{"compound": "ThCoSi3 (thorium cobalt silicide)", "space_group": "I4mm, #107", "method": "r2SCAN+rVV10", "density of states within about 0.4 eV of the Fermi level [states/eV per atom]": 0.330}